Computed values

We ran r2SCAN meta-GGA on trigonal NaLiSiF$_{6}$ (space group No. 149) and found that its density-of-states mass of conduction electrons is 0.62 m₀, its effective conduction band density of states (300 K) is 1.2e+19 per cm³, its energy of the next conduction band above the lowest one is 4.52 eV, its hole mass is 36 m₀, its hole DOS effective mass is 37 m₀ and its N$_{v}$ at 300 K is 5.7e+21 per cm³.
We ran r²SCAN+rVV10 on monoclinic NaAsTe$_{2}$ (space group No. 5) and found that its density-of-states mass of conduction electrons is 0.63 m₀, its effective conduction band density of states (300 K) is 1.3e+19 per cm³, its energy of the next conduction band above the lowest one is 0.55 eV, its hole mass is 0.54 m₀, its hole DOS effective mass is 1.4 m₀ and its N$_{v}$ at 300 K is 4.1e+19 per cm³.
We ran r²SCAN+rVV10 on rhombohedral CsRbPtH$_{2}$ (space group No. 160) and found that its density-of-states mass of conduction electrons is 2.5 m₀, its effective conduction band density of states (300 K) is 9.8e+19 per cm³, its energy of the next conduction band above the lowest one is 1.80 eV, its hole mass is 46 m₀, its hole DOS effective mass is 44 m₀ and its N$_{v}$ at 300 K is 7.3e+21 per cm³.
When K2Sr2NpO6 (space group C2/m) is calculated with r2SCAN meta-GGA, the density-of-states mass of conduction electrons is 10 m₀, the effective conduction band density of states (300 K) is 8.4e+20 per cm³, the spacing of the two lowest conduction bands in the spin channel of the CBM is 0.00 eV, the ΔE from CBM to opposite-spin CBM is 0.09 eV, the hole DOS effective mass is 31 m₀ and the N$_{v}$ at 300 K is 4.3e+21 per cm³.
We ran r²SCAN+rVV10 on monoclinic lithium tetraiodogallate (space group No. 14) and found that its density-of-states mass of conduction electrons is 2.1 m₀, its effective conduction band density of states (300 K) is 7.8e+19 per cm³, its energy of the next conduction band above the lowest one is 0.00 eV, its hole mass is 3.0 m₀, its hole DOS effective mass is 4.8 m₀ and its N$_{v}$ at 300 K is 2.6e+20 per cm³.
When tetragonal ordered Hf$_{0.875}$Zr$_{0.125}$O$_{2}$ (space group No. 119) is calculated with r2SCAN meta-GGA, the density-of-states mass of conduction electrons is 1.8 m₀, the effective conduction band density of states (300 K) is 6.1e+19 per cm³, the energy of the next conduction band above the lowest one is 0.00 eV, the hole mass is 2.0 m₀, the hole DOS effective mass is 7.4 m₀ and the N$_{v}$ at 300 K is 5.1e+20 per cm³.
We ran r²SCAN+rVV10 on monoclinic Ba$_{2}$LaPaAs$_{4}$ (space group No. 10) and found that its density-of-states mass of conduction electrons is 0.55 m₀, its effective conduction band density of states (300 K) is 1e+19 per cm³, its energy of the next conduction band above the lowest one is 0.07 eV, its hole mass is 0.44 m₀, its hole DOS effective mass is 0.46 m₀ and its N$_{v}$ at 300 K is 7.7e+18 per cm³.
When triclinic C$_{7}$H$_{6}$N$_{6}$O$_{2}$ (space group No. 2) is calculated with r²SCAN+rVV10, the density-of-states mass of conduction electrons is 11 m₀, the effective conduction band density of states (300 K) is 9.1e+20 per cm³, the energy of the next conduction band above the lowest one is 0.01 eV, the hole mass is 11 m₀, the hole DOS effective mass is 12 m₀ and the N$_{v}$ at 300 K is 1.1e+21 per cm³.
We ran r²SCAN+rVV10 on TlSnIF2 (space group P21/m) and found that its density-of-states mass of conduction electrons is 1.3 m₀, its effective conduction band density of states (300 K) is 3.7e+19 per cm³, its energy of the next conduction band above the lowest one is 0.00 eV, its hole mass is 1.1 m₀, its hole DOS effective mass is 1.5 m₀ and its N$_{v}$ at 300 K is 4.5e+19 per cm³.
We ran r²SCAN+U+rVV10 on rhombohedral CsCo$_{2}$PdBr$_{8}$ (space group No. 148) and found that its density-of-states mass of conduction electrons is 4.5 m₀, its effective conduction band density of states (300 K) is 2.4e+20 per cm³, its spacing of the two lowest conduction bands in the spin channel of the CBM is 1.94 eV, its ΔE from CBM to opposite-spin CBM is 0.25 eV, its hole mass is 2.1 m₀ and its hole DOS effective mass is 1.4 m₀.
We ran r²SCAN+U on NiAl2O4 (space group Cm) and found that its density-of-states mass of conduction electrons is 5.9 m₀, its effective conduction band density of states (300 K) is 3.6e+20 per cm³, its spacing of the two lowest conduction bands in the spin channel of the CBM is 0.06 eV, its hole mass is 27 m₀, its hole DOS effective mass is 8.6 m₀ and its N$_{v}$ at 300 K is 6.4e+20 per cm³.
When triclinic C$_{15}$H$_{13}$KN$_{2}$OS$_{2}$ (space group No. 2) is calculated with r²SCAN+rVV10, the density-of-states mass of conduction electrons is 8.1 m₀, the effective conduction band density of states (300 K) is 5.8e+20 per cm³, the energy of the next conduction band above the lowest one is 0.05 eV, the hole mass is 16 m₀, the hole DOS effective mass is 9.3 m₀ and the N$_{v}$ at 300 K is 7.1e+20 per cm³.